First-principles data

Task: estimate the a constant relaxation time in r2SCAN with spin-orbit coupling result for monoclinic Hf1 S1 Te1 [No. 10] (temperature: 600).
Answer: Seebeck coefficient S at 600 K and zero doping -11 μV K⁻¹